With BEEF-vdW on rev-vdW-DF2 geometries, we obtain for an ordered monolayer of the sulfonic acid C12H26O3S (R-SO3H → RSO3* + H*, R = dodecyl, H* on a surface anion) on unmodified HfO₂(-111) in the monoclinic phase (remark: not checked against measurements; a small difference, which magnifies errors) a reaction energy per additional molecule as coverage goes from 2.29 to 4.58 nm⁻² (negative if favourable) of -1.3 eV.
Calculations on the reaction O-[C5H13O2Si]* + HfCp(NMe2)3 → O-Hf(C5H5)(NMe2)2* + [C5H13O2Si]NMe2 (HfCp(NMe2)3 = (cyclopentadienyl)tris(dimethylamido)hafnium) at a full inhibitor layer of trimethoxy(propyl)silane (bound by Si(nPr)(OMe)3 + H* → SiC5H13O2* + CH4O; 2.8 per nm²), less one molecule per cell, on amorphous SiO2 with 4.1 OH per nm² (1.45 nm² cell, gas at 10 Pa) with transition-state theory on rev-vdW-DF2//r2SCAN+rVV10 (remark: not checked against measurements; an unconfirmed saddle; one patch of a glass that a learned potential made; the separated products may be too high; the slab has a lower form; with estimated vibrations) yield a log10 of net reaction events per site per second at 150 °C, disregarding competing reactions of -28.8, a log10 of net reaction events per site per second at 250 °C, disregarding competing reactions of -24.3 and a log10 of net reaction events per site per second at 350 °C, disregarding competing reactions of -21.2.